Simulation summary

## Co (space group P6_3/mmc, #194), randomly located nitrogen interstitial defects (N_i), c = 12.0/100 per lattice site, FM starting guess
PBEsol results
mean absolute local magnetic moment: 1.21 μ_B
largest local magnetic moment magnitude: 1.76 μ_B

## CoSi (space group P2_13, #198), cobalt atoms randomly occupying silicon lattice sites, defect concentration 6% on the Si sublattice, 3.1 per 100 sites overall, FM starting configuration
r²SCAN on PBEsol geometries results
remark: this functional tends to overestimate metals' moments
mean absolute local magnetic moment: 0.20 μ_B
largest local magnetic moment magnitude: 1.96 μ_B